[r2SCAN] CdGeSe2 in R3m, 2D form, 1L: computed Eg^dir = 0.320 eV
[PBEsol] ordered Zr0.5Ti0.5Ge in P-6m2, (11-20) slab, 4.0-Å-thick slab (remark: doubtful: it includes the strain energy of another functional's geometry): specific surface energy = 1.9 J m-2
[LDA] MnP-type PtGe in Pnma, (001) surface, 9.1 Å film: near-Fermi-level density of states (DOS, window half-width ≈ 0.2 eV) = 0.445 states/eV per atom
[PBE] delta1-MoN, (11-20) slab, 7.2-Å-thick slab: near-Fermi-level density of states (DOS, window half-width ≈ 0.2 eV) = 0.682 states/eV per atom
[PBEsol] LiSrTiH6 in F-43m, Pt(Ti), 1 out of 4: ΔE_sub = -2.7 eV
[PBE] ScNbSe2Te2, Sn substituting for Sc in a sheet, 25% Sn: thickness excluding van der Waals radii = 3.880 angstrom, average nearest-neighbor distance at the 6-coordinate dopant site = 2.970 angstrom, relative change in area per atom = 1.959 %
[PBE] ordered AlP0.5As0.5 in R3m, v(As) (q = 0), biaxially strained by +1.2% in the (0001) plane ({111} in cubic notation), cell of 52 atoms: total magnetic moment per cell = 0.996 Bohr magnetons, largest atomic spin magnetic moment = 0.099 Bohr magnetons
[PBEsol] NaBeSb in P63/mmc, v(Sb) (q = 0), in-plane strain: -1.6% biaxial, plane: (0001), cell size: 24 atoms, μi = μi(pure element): formation energy E_f = 3.9 eV
[PET-OMat-S (machine-learned potential)] Ti4Sb3 in I-43d, Cd(Sb), 1 out of 12: ΔE_sub = 1.4 eV
[PET-MAD-S 1.6 (machine-learned potential)] ordered PtS0.5Se1.5 in C2/m (remark: doubtful: it includes the strain energy of another functional's geometry): formation energy from the elements = -0.4 eV/atom
[PBEsol] PdSeS in Pca21, (100) slab, 8.5-Å-thick slab: avg. NN distance rNN = 2.278 angstrom, geometric slab thickness excluding atomic radii = 6.834 angstrom, minimum nearest-neighbour distance = 2.219 angstrom
[LDA] ZrO2 in Ccce, v(Zr) (q = 0), in-plane strain: +2% biaxial, plane: (110), cell size: 24 atoms, μ_Zr at the Zr-rich limit: formation energy E_f = 17.2 eV
[PBEsol+D3(BJ)] Zn2PBr in P3m1, sheet, 3 layers: ionization energy = 4.2 eV
[PBE+D3(BJ)] TiSSe in P3m1, Cl(Se), 1 out of 9: cell parameter a = 3.414 angstrom, cell length c = 5.750 angstrom, average nearest-neighbor distance at the 3-coordinate dopant site = 2.533 angstrom, volumetric strain based on volume per atom = 0.132 %
[PBEsol] Zr2CN in P4/nmm, (100) surface, 8.2 Å film: E_vac − EF = 3.0 eV
[r²SCAN+SOC] zinc-blende ZnS, Se(S), 1 out of 16: computed widest DOS gap near the Fermi level EF = 2.602 eV, computed E_LUMO − E_HOMO = 2.602 eV; vs lab value: undoped ZnS (cubic, F-43m): band gap = 3.68 eV (298 K)
[r2SCAN] pyrite-type TiO2 in Pa-3 (remark: doubtful: it includes the strain energy of another functional's geometry): formation energy from the elements = -3.2 eV/atom; vs lab value: TiO2 (phase not stated): formation enthalpy = -944 kJ/mol (298 K)
[MACE-MPA-0 (machine-learned potential)] Tc in Fm-3m, (001) slab, 15.5-Å-thick slab: specific surface energy = 2.6 J m-2
[PET-MAD-S 1.6 (machine-learned potential)] In2Al5GaAs5N3 in Pm: formation energy from the elements = -0.5 eV/atom
[PBEsol] In2AuSb3 in Imm2, (010) slab, 14.0-Å-thick slab: specific surface energy = 0.4 J m-2
[PBEsol] Ti2CN in R-3m, v(Ti) (q = 0) (next to 6 N), 32-atom simulation cell: average displacement of first-nearest-neighbor atoms away from the defect site = 0.074 angstrom, maximum host-atom displacement = 0.075 angstrom
[r2SCAN] PaIr3 in P4/mmm, Ag substituting for Ir (site 2 of 2), under +2.4% of biaxial strain in the (001) plane, 1 in 24: near-Fermi-level density of states (DOS, window half-width ≈ 0.4 eV) = 0.518 states/eV per atom
[LAK] TiZnRh2 in P4/mmm: near-Fermi-level density of states (DOS, window half-width ≈ 0.4 eV) = 0.168 states/eV per atom
[LDA] SnO2 in P3221: formation energy from the elements = -1.5 eV/atom; vs lab value: SnO2 (P42/mnm): formation enthalpy = -577.6 kJ/mol (298 K)
[LAK] zinc-blende CdO, v(Cd) (q = 0), 32-atom supercell, O-rich conditions (remark: doubtful: it includes the strain energy of another functional's geometry): formation energy E_f = 3.3 eV
[LDA+SOC] ScRu, film, in (110) orientation,, about 9 Å thick, with titanium in place of the outermost scandium: near-Fermi-level density of states (DOS, window half-width ≈ 0.2 eV) = 0.885 states/eV per atom
[PBE] Ta5Ge3 in I4/mcm: near-Fermi-level density of states (DOS, window half-width ≈ 0.4 eV) = 0.386 states/eV per atom
[PBE] Hf2S in P63/mmc, (10-10) slab, 11.7-Å-thick slab: specific surface energy = 2.0 J m-2
[PBEsol] InGaAl2O6 in Cm, neutral Al vacancy (6-fold site), 30-atom cell: total magnetic moment per cell = 3 Bohr magnetons, largest atomic spin magnetic moment = 0.513 Bohr magnetons
[LDA] InAlO3 in P63/mmc, neutral F interstitial, 30-atom cell, from the pure elements (remark: doubtful: it includes the strain energy of another functional's geometry): formation energy E_f = -1.2 eV
[PBE] SiO2 in P1: cell parameter a = 4.960 angstrom, b-axis length = 7.142 angstrom, cell length c = 7.144 angstrom
[PBEsol] TiZrSn2S8 in C2/m: ΔE_mix vs. R-3m TiSn3S8 and R-3m TiZr3S8 = 31.57 meV per atom